Calculated properties

formula, case, theory, remark, result
reaction Al(CH3CH(CH2)CH3)F2* → AlF2* + CH3CH(CH2)CH3* on Al/Ru-terminated RuAl(110), -, RPBE//rev-vdW-DF2, -, activation energy (E_a) relative to the adsorbed reactant state 0.27 eV; E_TS relative to the gas-phase reactant -0.36 eV
the reaction Rh(cyclo[CCH2CH2CHCHCH2CH2CH])(EtCp)* → Rh(EtCp)* + cyclo[CCH2CH2CHCHCH2CH2CH]* on Rh(100), -, rev-vdW-DF2, "this method missed its lab check; an adsorbate's ring lies on the surface, and has nearly left its metal; a much lower path may exist; DFT didn't follow the whole path; the saddle is mainly another motion than the bond's breaking", activation energy (E_a) relative to the adsorbed reactant state 1.75 eV
the reaction WOF4* → WOF3* + F* on Si-terminated tetragonal WSi2(112) precovered with 3.2 N(CH3)2 per nm², 1.24 nm² cell, rev-vdW-DF2, this method missed its lab check on clean surfaces' barriers; DFT didn't follow the whole path, activation energy (E_a) relative to the adsorbed reactant state 0.54 eV
reaction Mo(N(CH3)2)3(NH3)* → Mo(HN(CH3)2)(N(CH3)2)2(NH2)* on Mo/N-terminated β-Mo2N(001), -, rev-vdW-DF2, "this method missed its lab check; only an estimate, as no saddle converged; further bonds break past the saddle", activation energy (E_a) relative to the adsorbed reactant state 1.09 eV
the reaction CH3OH* → CH2OH* + H* on Mo(110) precovered with 7.1 CO per nm², 1.12 nm² cell, r2SCAN+rVV10//rev-vdW-DF2, the same calculation in rev-vdW-DF2 missed its lab check on clean surfaces' barriers, "activation energy (E_a) relative to the adsorbed reactant state 0.71 eV; reverse E_a relative to isolated adsorbed products 0.86 eV; transition-state energy relative to that on the clean surface, both referenced to the gas phase -0.31 eV"
reaction Si2H6* → SiH3SiH2* + H* on Si-terminated PtSi(011) (axes b < a < c) precovered with 3.8 CH3 per nm², lateral cell area: 1.58 nm², RPBE//rev-vdW-DF2, "the reactant is unbound in this method, so this means little", activation energy (E_a) relative to the adsorbed reactant state 0.37 eV
reaction Ni(iPr-amd)2* → Ni(CH3CH(CH2)NC(CH3)NCH(CH3)CH3)(iPr-amd)* + H* on Al/Ni-terminated NiAl(110) precovered with 0.6 iPr-amd per nm², "1.64 nm² cell, iPr-amd: N,N'-diisopropylacetamidinate", optB88-vdW//rev-vdW-DF2, "the same calculation in rev-vdW-DF2 missed its lab check on clean surfaces' barriers; the layer rearranges into a higher form than its reference, and a lower one may exist", activation energy (E_a) relative to the adsorbed reactant state 1.12 eV
reaction Zr(CH3CH(CH2)CH3)I3* → Zr(CH3C(CH2)CH3)I3* + H* on Al-terminated D023-ZrAl3(110), -, r2SCAN+rVV10//rev-vdW-DF2, "the same calculation in rev-vdW-DF2 missed its lab check; the barrier may be too low, as DFT didn't follow the whole path", activation energy (E_a) relative to the adsorbed reactant state 0.53 eV
the reaction SiH4* → SiH3* + H* on Ru/Si-terminated CsCl-type RuSi(110) precovered with 13.4 O per nm², 0.97 nm² cell, r2SCAN+rVV10//rev-vdW-DF2, "the same calculation in rev-vdW-DF2 missed its lab check on clean surfaces' barriers; the surface itself rearranges; the layer rearranges into a lower form than its reference; it may split as it lands; the layer has a lower arrangement that the search missed; counts from the reactant's rearranged layer; the top may be too high, as its layer is in a higher form than the reactant's; may include a further rebuilding of the surface; DFT didn't follow the whole path; an earlier saddle may be higher", activation energy (E_a) relative to the adsorbed reactant state 0.30 eV
the reaction CH3NCH* → CH3N* + CH* on Al/Cu-terminated θ-CuAl2(101), -, r2SCAN+rVV10//rev-vdW-DF2, "the same calculation in rev-vdW-DF2 missed its lab check; a lower path, on which other bonds change too, may exist", activation energy (E_a) relative to the adsorbed reactant state 1.68 eV
the reaction CH2N* → CH2* + N* on Co/Si-terminated CoSi2(110), -, optB88-vdW//rev-vdW-DF2, the same calculation in rev-vdW-DF2 missed its lab check, activation energy (E_a) relative to the adsorbed reactant state 1.31 eV
reaction Ru(dmbd)(CO)3* → Ru(CH3C(CH2)C(CH2)CH2)(CO)3* + H* on Ru(10-15) precovered with 1.2 dmbd per nm², "1.69 nm² cell, dmbd: 2,3-dimethylbutadiene", r2SCAN+rVV10//rev-vdW-DF2, the same calculation in rev-vdW-DF2 missed its lab check on clean surfaces' barriers; an adsorbed state may be short-lived, activation energy (E_a) relative to the adsorbed reactant state 0.64 eV
elementary step Hf(HCl)NCl3* → HfNCl3* + HCl* on HfN(100) with mixed Hf/N termination, -, r2SCAN+rVV10//rev-vdW-DF2, "the same calculation in rev-vdW-DF2 missed its lab check; freeing the products takes more than this barrier; only an estimate, as no saddle converged; a reactant or product has no intact minimum", activation energy (E_a) relative to the adsorbed reactant state 0.37 eV
ring-opening step cyclo[C(CH3)(NCH3)N(CH3)Si]* -> SiC(CH3)(NCH3)2* on the Co(0001) surface, -, r2SCAN+rVV10//rev-vdW-DF2, "the same calculation in rev-vdW-DF2 missed its lab check; an earlier saddle may be higher; only an estimate, as no saddle converged", activation energy (E_a) relative to the adsorbed reactant state 0.52 eV
reaction Ti(CH3NCH2)(N(CH3)2)2(Cp)* → Ti(N(CH3)2)2(Cp)* + CH3NCH2* on Si/Ti-terminated C54-TiSi2(131) (axes a < b < c), -, r2SCAN+rVV10//rev-vdW-DF2, "the same calculation in rev-vdW-DF2 missed its lab check; a bond is so stretched that an adsorbate may be little more than its pieces; the barrier may be too low, as DFT didn't follow the whole path; an earlier saddle may be higher", activation energy (E_a) relative to the adsorbed reactant state 0.36 eV
the reaction cyclo[C(CH3)(SiH)CHCHCHCH]* → cyclo[C(CH3)(Si)CHCHCHCH]* + H* on Si-terminated ZrSi2(021) (axes c < a < b), -, RPBE//rev-vdW-DF2, the top lies below the separated reactants or products, activation energy (E_a) relative to the adsorbed reactant state -0.07 eV